DFT results

At the LDA level, Ti₃NiSi₄ (space group Pm) (under uniaxial strain of -0.75% in the [001] direction) shows a volume per atom of 13.4 Å3/atom.
At the PBE+U level, EuPd2Ga (space group Pnma) shows a volume per atom of 20.2 Å3/atom.